DFT results

GGA-PBEsol run on TaWMo (Fmm2), (100) surface plane, 8.0 Å film finished: near-Fermi-level density of states (DOS, window half-width ≈ 0.2 eV) = 1.022 states/eV per atom